Simulation summary

crystal  space group  case  method  remark  result
CH3CH2I adsorbed on Mo(110) precovered with 2.7 CH2CHCH2 per nm²  -  1.12 nm² cell  RPBE//rev-vdW-DF2  the same calculation in rev-vdW-DF2 missed its lab check on clean surfaces  adsorption energy (negative if bound) -0.14 eV; change in adsorption energy from the clean surface (positive if weaker) 0.41 eV
thermal ALD of Rh on Rh(211) from Rh(C2H4)2(acac), then O2  -  doses: 10 Pa for 2 s then 100 Pa for 10 s, with 5 s purges, acac: acetylacetonate  a mean-field microkinetic model on RPBE//rev-vdW-DF2 (worse than guessing on published processes)  this model missed its lab check; every site acts as a step edge in the model; the model has no sink for the precursor's carbon, so any that stays limits growth; saturation is unsure, as dense layers rebuild the surface; etching; that may be false, as this functional puts deposition too far uphill; the outcome rests on a by-product's vapour pressure, which is very unsure; etching may be this functional's error  net Rh growth per cycle (400 °C) -1.8 atoms/nm²
CuAl  C2/m  V_Al defect, site of multiplicity 2 and symmetry 2/m, cell with β = 125°  PBEsol + dilute-defect thermodynamics with r2SCAN vibrations  the same calculation in r2SCAN missed its lab check on diffusion in compounds  log10 of the equilibrium concentration per lattice site at 400 °C (stoichiometric crystal) -8.3; log10 of the equilibrium concentration per lattice site at 400 °C (0.2 at.% excess Al) -8.9; log10 of the equilibrium concentration per lattice site at 400 °C (0.2 at.% excess Cu) -7.8
gas-phase dissociative ionization e⁻ + GaMe2(OCH2CF3) → GaMe2 + OCH2CF3⁺ (rearranged) + 2 e⁻  -  -  ωB97M-V//ωB97X-D3(BJ)  not checked against measurements  thermochemical threshold energy at 0 K 12.08 eV
beta-silicon nitride  P63/m  Y_Si defect, in its lowest form at each charge  r2SCAN meta-GGA  not checked against measurements  lowest principal value of the elastic dipole (positive if it expands the crystal) (charge -1, Fermi level at the valence band top) 20.3 eV; middle principal value of the elastic dipole (positive if it expands the crystal) (charge -1, Fermi level at the valence band top) 30.2 eV; highest principal value of the elastic dipole (positive if it expands the crystal) (charge -1, Fermi level at the valence band top) 34.0 eV
T-phase (P4mm) PbTiO3 (001) layer between two grounded Rh (001) contacts  -  17 cation planes thick, ending in TiO2, fcc Rh strained to fit the film, abrupt single-domain model, planes counted from the interface that the polarization points away from  r2SCAN+rVV10  not checked against measurements  mean cation Bader charge in cation plane 1 2.21 e; mean cation Bader charge in cation plane 2 1.44 e; mean cation Bader charge in cation plane 3 2.30 e; mean cation Bader charge in cation plane 4 1.43 e; mean cation Bader charge in cation plane 5 2.30 e; mean cation Bader charge in cation plane 6 1.43 e
homoepitaxial Cu adatom on Cu(100) under 3% biaxial tensile strain  -  -  DFT (PBEsol)  the same calculation in r2SCAN+rVV10 missed its lab check on metal adatoms  adsorption energy from the free atom (negative if bound) -3.426 eV
α-cristobalite SiO2(101) with 4.9 single silanols per nm²  -  reaction O-Hf(C5H5)(NMe2)2* + MeOH → O-Hf(C5H5)(NMe2)(OMe)* + HNMe2 (co-reactant's ligand exchange; following O-H* + HfCp(NMe2)3 → O-Hf(C5H5)(NMe2)2* + HNMe2; the grafted Hf is bonded to one O of the surface), 1.63 nm² cell  rev-vdW-DF2//r2SCAN+rVV10  not checked against measurements  adsorption energy before reaction (negative if bound) -0.79 eV; reaction energy (from the separated reactants to the separated products) -0.50 eV; reaction energy (from the separated reactants to the separated products, at the best site found) -0.74 eV; reaction energy (from the separated reactants to the adsorbed products, before desorption) -0.63 eV; desorption energy of the gaseous product 0.13 eV
the reaction SiHCl* → SiH* + Cl* on Ni(111)  -  -  RPBE//rev-vdW-DF2  -  activation barrier from the adsorbed reactant 0.19 eV
GaN (P63mc) with Zn on 6.25% of the Ga sites (2.7×10²¹ cm⁻³)  -  periodic array of neutral dopants, at the undoped r2SCAN lattice, no spin-orbit coupling  HSE06 on r2SCAN geometries  not checked against measurements; its carriers are neither clearly free nor bound; the valence band edge is ill-defined  shift on doping of the lowest level into which the valence band edge splits (minority spin) -0.195 eV; spectral weight of the lowest level into which the valence band edge splits (minority spin) 41 %; shift on doping of the second-lowest level into which the valence band edge splits (minority spin) 0.696 eV; spectral weight of the second-lowest level into which the valence band edge splits (minority spin) 55 %
Y5Si3H  P63/mcm  r2SCAN structure  r2SCAN + SOC  a lower, magnetic state may exist  product ρλ of resistivity and mean free path (constant mean free path, along a) 42.7 ×10⁻¹⁶ Ω m²; product ρλ of resistivity and mean free path (constant mean free path, along c) 21.5 ×10⁻¹⁶ Ω m²; product ρλ of resistivity and mean free path (constant mean free path, from the conductivity's mean over directions) 32.2 ×10⁻¹⁶ Ω m²
hydroxylated monoclinic HfO2(-111), with 2.3 terminal OH and 2.3 bridging OH per nm²  -  surface Hf atom (bonded to 6 O, and to O of the adsorbate; 1.6 Å below the adsorbate-free surface's top heavy atom; one of 2 alike) beside the adsorbed product of the step O-H* + MoO2Cl2 → O-MoO2Cl* + HCl, coverage 0.76 per nm²  r2SCAN ΔSCF on r2SCAN+rVV10 geometries  its lab check passed, but had no case like this; its calibration, in a metal, may not carry over; the product may have lower forms; less sure for a transition metal in a compound  core-level Hf 4f7/2 binding energy (from the vacuum level of the adsorbate-free surface, calibrated to one measured line) 21.49 eV
non-crystalline Ga-Zn oxide of metal composition Ga:Zn = 1:5  -  Zn atom (bonded to 4 O; 3.79 Å from the defect) at an O vacancy (charge 0; the missing O was bonded to 1 Ga and 2 Zn; nearest metals Ga at 1.6 Å, Zn at 1.6 Å, Zn at 1.7 Å, Zn at 3.2 Å and Ga at 3.3 Å)  r2SCAN meta-GGA  not checked against measurements; a learned potential made the glass; with the core hole its sign may differ  initial-state Zn 1s binding-energy shift (relative to its element's mean in the defect-free film) -0.64 eV; initial-state Zn 1s binding-energy shift (relative to the same atom without the defect) 0.07 eV
gas-phase abstraction TiCpCl3 + H → TiCpCl2 + HCl  -  -  ωB97M-V//ωB97X-D3(BJ)  -  Eckart tunneling factor at the highest transition state (100 °C) 4.6; Eckart tunneling factor at the highest transition state (200 °C) 2.5; Eckart tunneling factor at the highest transition state (300 °C) 1.9; Eckart tunneling factor at the highest transition state (400 °C) 1.6
adlayer of cod on Al/Ir-terminated IrAl(110)  -  1.79 nm² cell, cod: 1,5-cyclooctadiene  rev-vdW-DF2  -  work function (2.2 per nm²) 3.58 eV; mean Bader charge per adsorbate (2.2 per nm²) -0.33 e; work function (2.8 per nm²) 3.87 eV; mean Bader charge per adsorbate (2.8 per nm²) -0.25 e; work function (3.4 per nm²) 4.13 eV; mean Bader charge per adsorbate (3.4 per nm²) -0.27 e
otherwise H-covered 4H-SiC(000-1)  -  reaction N2(g) → N2* (addition to dangling bonds; one N atom bonds to each site) at two neighbouring top atoms (bare C and bare C), 0.98 nm² cell  r2SCAN+rVV10  -  length of the new N-C bond in the product (shorter of two) 1.55 Å; length of the new N-C bond in the product (longer of two) 1.55 Å
an N dangling bond (backed by two Si) with added H near the interface of SiO2 on Si3N4  -  6.0 Å into the amorphous Si3N4 from interface 2  HISS  one site in one model; a lower structure may be missing; not checked against measurements  passivation reaction energy (negative if exothermic) exchanging atoms with H2 molecules (Fermi level at mid-gap of amorphous Si3N4) -2.02 eV
gas-phase reaction Ir(C2H4)2Cp → Ir(C2H4)2 + Cp  -  -  a collision-limit estimate on r2SCAN-D4//PBE0-D3(BJ) with Lindemann falloff  not checked against measurements  log10 of an upper bound on the rate constant in s⁻¹ (300 °C, in 100 Pa of N2) -10.6
the gas-phase ion-pair formation e⁻ + AsH(NHMe)2 → As(NHMe)2⁺ + H⁻ + e⁻  -  -  r2SCAN-D4//ωB97X-D3(BJ)  not checked against measurements  thermochemical threshold energy at 0 K 8.02 eV
Zr(NMe2)4 adsorbed on TiN(111), with a full layer of O in the places of the next N  -  coverage 0.68 per nm², intact  rev-vdW-DF2  partly dissociated, with a bond stretched by over 18%; an idealized termination; at best metastable, as a reacted form is lower in r2SCAN+rVV10; a bond of the surface opens  shortest bond from adsorbate N to surface Ti 1.98 Å
reaction in water with HCl and Ge(OH)3(OGeF2(OH)) as reactants and GeF2Cl(OH) and Ge(OH)4 as products  -  undissociated molecules at 1 mol/L in pure water, no explicit solvent  DLPNO-CCSD(T)/CBS//B3LYP-D4 plus ωB97M-V/SMD solvation  checked against only a few measurements  Gibbs energy of reaction at 25 °C -20.0 kJ/mol
Si (silicon)  -  (C_Si–H_i) defect complex, charge 0, C3v symmetry  r2SCAN meta-GGA  -  bond length C-H (at the defect, 64-site cell, one k-point) 1.123 Å; net spin moment 1 μB
solution-phase reaction HF + Ge(OH)3(GeH3) → GeH4 + GeF(OH)3 (solvent: water)  -  undissociated molecules at 1 mol/L in pure water, no explicit solvent  LC-ωPBE-D3(BJ)/SMD//B3LYP-D4  checked against only a few measurements; the continuum hydrates HF too weakly  Gibbs energy of reaction at 25 °C -30.4 kJ/mol
single gas-phase pair of neutral He and Zn atoms  -  lowest electronic state found, spin-unrestricted  scalar-relativistic r2SCAN  -  expectation value of S² (2 Å apart) 0.00; expectation value of S² (2.2 Å apart) 0.00; expectation value of S² (2.4 Å apart) 0.00; expectation value of S² (2.6 Å apart) 0.00; expectation value of S² (2.8 Å apart) 0.00; expectation value of S² (3 Å apart) 0.00
the aqueous equilibrium [Si(OH)4] + C6H6O2 ⇌ [Si(C6H5O2)(OH)3] + H2O  -  ligand, in any protonation state: catecholate  r2SCAN-D4/SMD//B3LYP-D4 with 12 explicit outer waters  not checked against measurements, and ωB97M-V/SMD's mean absolute error on binding constants is 1.8 log units  log10 of the equilibrium constant at 25 °C -4.3
wurtzite-structure AlN containing 8.33 at.% magnesium and 8.33 at.% hafnium relative to total cations  -  (0001) film at -3% biaxial strain, one quasi-random Al40Mg4Hf4N48 cell  DFT (PBEsol)  the same calculation in r2SCAN+rVV10 missed its lab check  optical permittivity perpendicular to c 4.86; optical permittivity along c 5.19
InAs (indium arsenide)  -  Si_As defect, charge -1, no free-carrier scattering, 1e20 defects/cm³  PBEsol (partly with r2SCAN force constants) + T-matrix and Boltzmann transport  the same calculation in r2SCAN missed its lab check on dopants that give free carriers; the defect's scattering is probably a little low; the host's gap nearly or wholly closes in this functional  mean phonon-defect scattering rate from the force-constant change alone (0.5 THz) 0.0098 ns⁻¹; mean phonon-defect scattering rate from the force-constant change alone (1 THz) 0.66 ns⁻¹; mean phonon-defect scattering rate from the force-constant change alone (1.5 THz) 18 ns⁻¹; mean phonon-defect scattering rate from the force-constant change alone (2 THz) 9.5 ns⁻¹
SrCu2Sb2  P4/nmm  r2SCAN structure  LAK  -  product ρλ of resistivity and mean free path (constant mean free path, along a) 14.8 ×10⁻¹⁶ Ω m²; product ρλ of resistivity and mean free path (constant mean free path, along c) 49.1 ×10⁻¹⁶ Ω m²; product ρλ of resistivity and mean free path (constant mean free path, from the conductivity's mean over directions) 19.3 ×10⁻¹⁶ Ω m²
gas-phase silyl group transfer between ZrCl4 and Si2H6 producing Zr(SiH3)Cl3 and SiH3Cl  -  -  PW6B95-D3(BJ)//ωB97X-D3(BJ)  not checked against measurements  reaction enthalpy at 298 K 109.6 kJ/mol
TiSi2  Cmcm  jump of one host Si atom into a neighboring Si vacancy, 3.15 Å jump with fractional vector 0, -0.19, 0.5, from the 4c Si site whose nearest neighbor is Si at 2.38 Å to the 4c Si site whose nearest neighbor is Si at 2.51 Å  LAK + a wind-force scattering model  the same calculation in r2SCAN missed its lab check; the scattering model may not suit this case; the calculated sign isn't robust; its sign is often wrong in transition metals  electron-wind coefficient K, the wind's effective charge times the resistivity (negative if pushed along the electron flow) (current along the jump) -17 μΩ cm
otherwise H-covered Si0.75Ge0.25(001)-2×1, strained to the lattice of Si (−1.0%)  -  reaction Cl* + H* → HCl(g) (recombinative desorption) at the two atoms of one dimer (Ge-Cl and Ge-H), 2.36 nm² cell  rev-vdW-DF2//r2SCAN+rVV10  r2SCAN+rVV10 missed its lab check on barriers; one random arrangement of the alloy  activation barrier 1.58 eV; reverse barrier (from the adsorbed products) 0.03 eV; overall barrier (largest rise from any state to a later one, desorption included) 1.83 eV
F on O's site in amorphous InGaZnO4 of low density (4.75 g/cm³)  -  at an O site originally bonded to Ga at 1.83 Å, Ga at 1.85 Å, Zn at 1.90 Å  r2SCAN meta-GGA  a learned potential made the glass; not checked against measurements; one site in one model; in a larger cell the conduction band may take its electrons  transition level below conduction band (+1/-1) -0.60 eV